PET-MAD-S 1.6 (machine-learned potential) predicts that Nb1 Sn1 V2 (Ama2, No. 40) has a lowest ω_opt(Γ) (< 0 if imaginary) of 73.30 cm⁻¹.
Experimentally, PbO2 (β, P42/mnm) has an optical gap of 1.7 eV. HSE06 hybrid DFT predicts that scrutinyite (plumbic oxide) has a calculated electronic band gap of 0.18 eV.
GGA-PBEsol gives Pd4CoCu3O8 (R-3m) a net spin moment of 0.07 Bohr magnetons per atom.
PET-OMat-S (machine-learned potential) predicts that In1 Li3 (I4/mmm, No. 139) has a G_VRH of 14.26 GPa, a Young's modulus E in the Hill approximation of 35.81 GPa, an elastic stiffness constant C11 of 50.58 GPa, an elastic stiffness constant C12 of 2.52 GPa, an elastic stiffness constant C13 of 20.05 GPa and an elastic stiffness constant C33 of 33.23 GPa.